Simulation summary

gaseous Sb(OH)(OiPr)2⁻ (doublet, anion of: hydroxodiisopropoxoantimony) was studied in ωB97X-D3(BJ), where its Hirshfeld charge on the Sb atom equals 0.22 e, its Hirshfeld charge on the hydroxo ligand equals -0.25 e, its least positive Hirshfeld charge on one isopropoxo ligand equals -0.50 e, its most positive Hirshfeld charge on one isopropoxo ligand equals -0.47 e, its Hirshfeld spin population on the Sb atom equals 0.78 and its Hirshfeld spin population on the hydroxo ligand equals 0.07.